Simulation summary

According to r2SCAN+rVV10, F-43m ZnTe(110) on Pnnm RuSb2(010) has a work of separation of 0.988 J/m², a shortest distance across of 2.62 Å and an interface dipole of 0.00578 eV.
At the r2SCAN+rVV10 level, tetragonal PbTiO3 (210) with a trigonal B2O3 (01-11) overlayer shows a shortest distance across of 1.46 Å and an interface dipole of 1.97 eV.
According to r2SCAN+rVV10, zinc-blende BeTe (110) with a tetragonal ZnSnP2 (110) overlayer has a work of separation of 1.53 J/m², a shortest distance across of 2.12 Å and an interface dipole of 0.117 eV.
At the r2SCAN+rVV10 level, tetragonal MgF2 (100) with a body-centered tetragonal In (001) overlayer (remark: this method failed a lab check: work of separation) shows a work of separation of 0.227 J/m².
At the r2SCAN+rVV10 level, Rh (001)/ScPO4 (100) shows a spacing of 1.96 Å.
According to r2SCAN+rVV10 with HSE06 band edges, cubic NaCl (100) grown on cubic Xe (100) has a valence offset (film less substrate) of 0.512 eV and a conduction offset (film less substrate) of 0.228 eV.
According to r2SCAN+rVV10 with HSE06 band edges, R-3m PtCoO2(01-12) on F-43m AlSb(110) (remark: this method failed a lab check: a barrier's change between two metals on one substrate) has an electron barrier of 0.779 eV and a hole barrier of 0.775 eV.
At the r2SCAN+rVV10 with HSE06 band edges level, hexagonal BeO (0001)A grown on SnSe (100) (Pnma) shows a valence offset (film less substrate) of -3.82 eV and a conduction offset (film less substrate) of 4.80 eV.
At the HSE06 + SOC level, an InAs/In0.5Al0.5As0.875Sb0.125 heterostructure grown on InAs0.75P0.25(001) shows an electron barrier from the first layer into the second of 0.618 eV, a hole barrier from the first layer into the second of 0.0806 eV, a theoretical first layer's gap of 0.308 eV and a theoretical second layer's gap of 1.01 eV.
At the r2SCAN+rVV10 level, Fm-3m CaS(100) on Cmcm BaZnOS(010) shows a work of separation of 0.526 J/m², a shortest distance across of 2.84 Å and an interface dipole of -0.543 eV.
At the r2SCAN level, NaCl-type HfC shows a volume of 12.5 Å³ per atom.
At the r2SCAN level, Hf3P (space group I-4) shows a shear modulus of 84 GPa and a Young's modulus of 210 GPa.